At the r2SCAN+U+rVV10 level, CoVO₄ (Cmcm, #63) (metal: Li, role: cathode, start: crystal) shows a specific capacity for lithium down to 1.5 V of 462 mAh/g and a volumetric change when discharged against lithium to a 1.5 V cut-off of 49 %. According to r²SCAN, Co2PO4 (I-42d) has a specific capacity for lithium down to 1.5 V of 378 mAh/g and a volumetric change when discharged against lithium to a 1.5 V cut-off of 26 %. At the r²SCAN level, AgBaF₅ (P1̄, #2) shows a specific capacity for lithium down to 1.5 V of 236 mAh/g and a volumetric change when discharged against lithium to a 1.5 V cut-off of -11 %. At the r²SCAN level, AgCaF5 (P-1) shows a specific capacity for lithium down to 1.5 V of 331 mAh/g and a volumetric change when discharged against lithium to a 1.5 V cut-off of 3 %.